Simulation summary

amorphous phase of In-Ga-Zn-O with 2:1:3 cation stoichiometry, H atom (neighbours Zn at 1.67 Å (which has 3 O), Ga at 1.81 Å (4 O); nearest O at 2.37 and 2.53 Å) at interstitial H (charge -1; as H on metal; nearest metals Zn at 1.7 Å, Ga at 1.8 Å, In at 2.6 Å, Ga at 3.0 Å and Zn at 3.0 Å); HSE06 on r2SCAN geometries (remark: such values missed their lab check, which had only other elements; a learned potential made the glass; usually not the lowest form at this charge); nuclear quadrupole coupling constant C_Q of ²H: 0.074 MHz; EFG asymmetry parameter η: 0.05
amorphous InGaZnO4, reaction Zn-O + H2 → Zn-H + H-O of one molecule with one Zn-O bond, at one 2.05 Å bond picked for a low transition state, with the attacked Zn bonded to 4 O, and the leaving O to 2 Ga and 2 Zn at angles of 99°, 113° and 126° to the bond; r2SCAN+rVV10 (remark: a learned potential made the glass); ΔZPE of the pre-reaction complex (vs. free molecule + bare glass): 0.11 eV
4H-SiC in P63mc, As on Si's site next to F on C's site, 4H polytype, charge +2, on the C site with 4 Si at 1.89 Å and the Si site with 4 C at 1.89 to 1.90 Å, atom: C with 3 Si at 1.88 to 1.89 Å and 1 As at 1.98 Å, 2.0 Å from the defect; r2SCAN meta-GGA; net Bader charge on C in the ground state: -2.28 e; shift in the QTAIM atomic charge of C from its value in the defect-free crystal: 0.45 e
dissociative electron capture by gaseous TaF<sub>5</sub>(NH<sub>3</sub>) to form atomic fluorine and TaF<sub>4</sub>(NH<sub>3</sub>)⁻ (a loose cluster of fragments); CCSD(T)//ωB97X-D3(BJ) (remark: not checked against measurements); thermodynamic threshold (T = 0 K): 5.07 eV
ordered Hf<sub>0.5</sub>Zr<sub>0.5</sub>O<sub>2</sub> in Pc, titanium–fluorine complex (Ti<sub>Hf</sub>–F<sub>O</sub>), polar orthorhombic, layer-by-layer Hf/Zr ordering on (001), defect charge +2, total spin 1/2, O site (nearest neighbors: 1 Hf + 2 Zr, avg. 2.11 Å), defect point group ≈ C1; HSE06 hybrid DFT; spin population summed over all F atoms: 0.00 electrons; spin population summed over all Hf atoms: -0.01 electrons; spin population summed over all O atoms: 1.06 electrons; spin population summed over all Ti atoms: -0.04 electrons; spin population summed over all Zr atoms: -0.01 electrons
OH/Ir(111) with 1.9 acac nm⁻² preadsorbed, 1.61 nm² cell, acac: acetylacetonate; rev-vdW-DF2 (remark: this method missed its lab check on clean surfaces); reaction energy of formation from gaseous H<sub>2</sub>O and gaseous H<sub>2</sub>: 0.02 eV
bare monoclinic HfO2(001), Al atom (bonded to 3 C, and to O of the surface) of intact adsorbed AlMe3, coverage 0.95 per nm²; r2SCAN on r2SCAN+rVV10 geometries (remark: the surface is metastable, as it has a lower form; at best metastable, as a reacted form is lower); net Bader charge of the aluminum atom in the ground state: 2.33 e; QTAIM charge of Al in the presence of the core hole, including the hole's charge: 2.47 e; extra electrons in the adsorbate's Bader volumes with the core hole relative to the ground state (overestimate of charge transfer): 0.22
bare tetragonal SrTiO3(001), SrO-ended, ordered monolayer of the thiol C6H6S (R-SH → RS* + H*, R = phenyl, H* on a surface anion), Γ = 4.95 molecules nm⁻², 3/cell; rev-vdW-DF2 (remark: this kind of calculation missed its lab check; such tilts were far too large; protons moved, so the layer isn't quite the equation's product); average chain tilt angle with respect to the surface normal: 26.3 deg
otherwise hydrogen-terminated Si(111) surface, band of the Si-H stretch of SiH bonded to two Cl and Si (one mode per cell) at the reacting site after the step SiHCl3(g) → SiHCl2* + Cl* (at two neighbouring top atoms (bare Si and bare Si)), 1.2 nm² per periodic cell; DFT (PBEsol) (remark: the product may have lower forms); ν̃_harm: 2146 cm^-1
reaction Al(CH3CH(CH2)CH3)2(N(CH3)2)* → Al(CH3CH(CH2)CH3)2* + N(CH3)2* on Al-terminated D023-ZrAl3(110); RPBE//rev-vdW-DF2; forward activation barrier from the adsorbed reactant: 0.50 eV; E<sub>TS</sub> relative to the gas-phase reactant: 0.12 eV
thermal ALD of Cu on Cu(111) from [CuCl]3, then Zn(C2H5)2, doses: 10 Pa for 2 s then 100 Pa for 10 s, with 5 s purges; a mean-field microkinetic model on RPBE//rev-vdW-DF2 (worse than guessing on published processes) (remark: this model missed its lab check; the window may not be saturated; growth may be false or begin too cold, as the functionals may put it too far downhill); onset temperature of the ALD window in a scan from 50 to 400 °C: 50 °C; upper bound of the ALD temperature window, 50–400 °C scan: 375 °C
amorphous phase of In-Ga-Zn-O with 1:1:4 cation stoichiometry, O atom (neighbours Zn at 1.94 Å (which has 4 O), Zn at 1.98 Å (4 O), Zn at 2.01 Å (4 O), Zn at 2.17 Å (5 O); 2.06 Å from the defect) at an O vacancy (charge +2; the missing O was bonded to 4 Zn; nearest metals Zn at 1.9 Å, Zn at 2.0 Å, Zn at 2.2 Å, Zn at 2.5 Å and Zn at 3.4 Å); LAK with a full core hole on r2SCAN geometries (remark: such values missed their lab check; a learned potential made the glass; includes a lasting rearrangement of the glass); O K-edge absorption onset shift relative to the same atom without the defect: -0.86 eV; change in oxygen K-edge X-ray absorption centroid energy from that of the same atom without the defect: 0.18 eV